First-principles data

WRu3Si2 (P4/mmm) by DFT-r2SCAN -> average DOS within approximately ±0.2 eV of the Fermi level 0.332 states/eV per atom, ħω_p (directional average) 5.773 eV, unscreened plasma energy in the basal plane 6.589 eV, intraband plasma frequency ωp (E ∥ c) 3.627 eV, directionally averaged resistivity–mean free path product 10.97 10⁻¹⁶ Ω m², (ρλ)_ab 8.466 10⁻¹⁶ Ω m²
VFeSb (F-43m), -1.6% biaxial strain in the (001) plane by DFT-PBEsol (remark: without LO-TO splitting) -> highest optical phonon frequency at Γ 295 cm^-1